Cu6TaNbS8 (P-4m2), (110) surface, ending in half a plane of Cu over 4 S by DFT-r2SCAN → calculated surface band gap 1.59 eV
tetragonal Gd₂Cu₂Cd (P4/mbm), (100) face, outermost layer a half-occupied layer of Cd, subsurface Cu by DFT-r2SCAN → average surface stress (fxx + fyy)/2 (positive in tension) 0.8 N/m